First-principles data

[LAK on r2SCAN geometries] amorphous indium gallium zinc oxide with an atomic ratio of In:Ga:Zn = 1:4:1, H atom (neighbours Ga at 1.66 Å (which has 5 O), Zn at 1.86 Å (5 O); nearest O at 2.46 and 2.52 Å) at an O vacancy holding two H (charge 0; as two H on metals; the missing O was bonded to 3 Ga and 1 Zn; nearest metals Ga at 1.7 Å, Ga at 2.0 Å, Ga at 2.4 Å, Zn at 2.7 Å and Ga at 3.5 Å) (remark: such values missed their lab check, which had only other elements; a learned potential made the glass): ²H C_Q = 0.046 MHz, quadrupolar asymmetry = 0.70
[LAK on r2SCAN geometries] amorphous Ga-Zn oxide (Ga:Zn = 1:1), H atom (of a hydroxyl; nearest O at 0.986 and 1.61 Å; its O has Zn at 1.88 Å (which has 4 O), Zn at 1.98 Å (4 O)) at interstitial H (charge -1; as a hydroxyl; nearest metals Zn at 2.2 Å, Zn at 2.4 Å, Ga at 2.5 Å, Ga at 3.0 Å and Ga at 3.0 Å) (remark: such values missed their lab check, which had only other elements; a learned potential made the glass; metals trap two of the electrons; includes a lasting rearrangement of the glass): ²H C_Q = 0.217 MHz, quadrupolar asymmetry = 0.10
[HSE06 on r2SCAN geometries] amorphous indium gallium zinc oxide with an atomic ratio of In:Ga:Zn = 3:1:2, H atom (neighbours Zn at 1.65 Å (which has 3 O), Zn at 1.87 Å (3 O); nearest O at 2.39 and 2.74 Å) at an O vacancy with one H 2.8 Å away (charge -1; as H on metal; the missing O was bonded to 2 In, 1 Ga and 1 Zn; the metals nearest to the vacant site are In at 1.5 Å, In at 2.1 Å, Zn at 2.2 Å, Ga at 2.2 Å and Ga at 3.4 Å) (remark: such values missed their lab check, which had only other elements; a learned potential made the glass; metals trap two of the electrons, and in HSE06 such forms are almost never as stable as charge +1): ²H C_Q = 0.049 MHz, quadrupolar asymmetry = 0.49
[HSE06 on r2SCAN geometries] indium gallium oxide (amorphous, 1 In per 2 Ga), H atom (neighbours Ga at 1.68 Å (which has 4 O), Ga at 1.72 Å (4 O); nearest O at 2.47 and 2.51 Å) at an O vacancy with one H 3.6 Å away (charge -1; as H on metal; the missing O was bonded to 1 In and 2 Ga; the metals nearest to the vacant site are In at 1.5 Å, Ga at 1.7 Å, In at 2.5 Å, Ga at 3.0 Å and Ga at 3.3 Å) (remark: such values missed their lab check, which had only other elements; a learned potential made the glass; metals trap two of the electrons, and in HSE06 such forms are almost never as stable as charge +1): ²H C_Q = 0.092 MHz, quadrupolar asymmetry = 0.18
[HSE06 on r2SCAN geometries] amorphous In-Ga-Zn oxide (In:Ga:Zn = 3:2:1), H atom (of a hydroxyl; nearest O at 0.976 and 1.80 Å; its O has In at 2.12 Å (which has 6 O), In at 2.26 Å (6 O)) at interstitial H (charge +1; as a hydroxyl; nearest metals Ga at 2.5 Å, In at 2.6 Å, In at 2.7 Å, In at 2.8 Å and In at 2.8 Å) (remark: such values missed their lab check, which had only other elements; a learned potential made the glass): ²H C_Q = 0.255 MHz, quadrupolar asymmetry = 0.01
[HSE06 on r2SCAN geometries] gallium zinc oxide (amorphous, 1 Ga per 5 Zn), H atom (of a hydroxyl; nearest O at 0.984 and 1.88 Å; its O has Zn at 1.97 Å (which has 4 O), Zn at 2.06 Å (3 O), Zn at 2.36 Å (5 O)) at interstitial H (charge -1; as a hydroxyl; nearest metals Zn at 2.5 Å, Zn at 2.6 Å, Zn at 2.7 Å, Zn at 2.8 Å and Zn at 2.9 Å) (remark: such values missed their lab check, which had only other elements; a learned potential made the glass; metals trap two of the electrons, and in HSE06 such forms are almost never as stable as charge +1; includes a lasting rearrangement of the glass): ²H C_Q = 0.239 MHz, quadrupolar asymmetry = 0.05
[HSE06 on r2SCAN geometries] indium zinc oxide (amorphous, 5 In per 1 Zn), H atom (of a hydroxyl; nearest O at 1.020 and 1.59 Å; its O has In at 2.26 Å (which has 5 O), In at 2.26 Å (6 O), In at 2.30 Å (5 O)) at interstitial H (charge +1; as a hydroxyl; nearest metals In at 2.6 Å, In at 2.6 Å, In at 2.6 Å, In at 2.8 Å and Zn at 2.8 Å) (remark: such values missed their lab check, which had only other elements; a learned potential made the glass; includes a lasting rearrangement of the glass): ²H C_Q = 0.149 MHz, quadrupolar asymmetry = 0.06
[LAK on r2SCAN geometries] indium gallium oxide (amorphous, 1 In per 5 Ga), H atom (neighbours Ga at 1.74 Å (which has 4 O), Ga at 1.77 Å (4 O); nearest O at 2.41 and 2.42 Å) at an O vacancy with two H 4.2 and 7.2 Å away (charge +2; as one H on metal and a hydroxyl; the missing O was bonded to 3 Ga; the metals nearest to the vacant site are Ga at 1.9 Å, Ga at 2.2 Å, Ga at 2.3 Å, Ga at 3.0 Å and Ga at 3.0 Å) (remark: such values missed their lab check, which had only other elements; a learned potential made the glass): ²H C_Q = -0.042 MHz, quadrupolar asymmetry = 0.89